Calculated properties

r²SCAN predicts that W incorporated on the Hf sublattice (WHf) in monoclinic hafnium oxide (No. 14) (net spin moment: 0 μB for charge +2, 1 μB for charge +1) (remark: this method missed its lab check) has an E(2+/+) - E_VBM of 2.21 eV and an E_CBM - E(2+/+) of 2.38 eV.